[r2SCAN] NaMg(SO4)F (space group C2/c): mass density = 2.95 g/cm³, decomposition energy ΔEd (compound minus competing phases) = -13 meV atom⁻¹, atomization energy per atom = 4.64 eV atom⁻¹
[r2SCAN] BaVN₂ (space group P4/nmm): average volume per atom = 15.5 Å^3/atom
[r2SCAN] LaScSb (space group I4/mmm): maximum on-site magnetic moment = 0.66 μB, magnetization = 0.24 T, unsigned degree of spin polarisation at EF = 28 %, energy change from FM to the most stable non-FM ordering = 7 meV per magnetic atom
[r2SCAN+U fit to orders] V₂O₃F (space group Pc): spin-wave bandwidth (total-energy mapping method) = 190 meV, spin wave stiffness coefficient from exchange constants fitted to spin configurations = 123 meV Å²